In at the (11-24)[1-100] symmetric tilt grain boundary in hcp Ru, substituting on the most open Ru site, one solute atom per 0.65 nm² | r2SCAN (remark: this method missed its lab check) | energy change on moving the solute from a substitutional site in bulk Ru to the segregation site: -1.31 eV
chromium at the coincidence interface joining Ru(0001) to β-Si₃N₄(0001), one solute atom per 1.58 nm², matched at 25:3 surface cells, rotated by 30°, Si3N4 strained by 2.6% and 2.6% | PBEsol (remark: not checked against measurements; an idealized interface, with no sites tried inside the Si3N4) | energy change on moving the solute from a substitutional site in bulk Ru to the most stable segregation site: -0.18 eV
Al at the coincidence interface of Ru(0001) with two sheets of graphene, one solute atom per 0.82 nm², matched at 13:16 surface cells, rotated by 13.9°, graphene strained by -1% and -1% | RPBE+D4 (remark: not checked against measurements; an idealized interface, with no sites tried inside the graphene; its dispersion energy is unsure; its electronic state is unsure) | energy change on moving the solute from a substitutional site in bulk Ru to the most stable segregation site: -0.93 eV